DFT results

crystal; space group; method; remark; ΔE_mix vs. Pmm2 Pb₂SeTe and Pmm2 Sn₂SeTe [meV/atom]
Sn₃PbSe₂Te₂; #42; PBE0; doubtful: it includes the strain energy of another functional's geometry; -7.386